Rb2N2O3SeS2 in Pm by AM05 (remark: doubtful: the cell and its end members may not have kept one structure) → enthalpy of mixing ΔH_mix from the Pm end members Rb₂N₂O₃S₃ and Rb₂N₂O₃Se₃ 21.62 meV/atom
N2 O3 Rb2 S1 Se2 in Pm, #6 by GGA-PBEsol (remark: doubtful: the cell and its end members may not have kept one structure) → enthalpy of mixing ΔH_mix from the Pm end members Rb₂N₂O₃S₃ and Rb₂N₂O₃Se₃ 37.49 meV/atom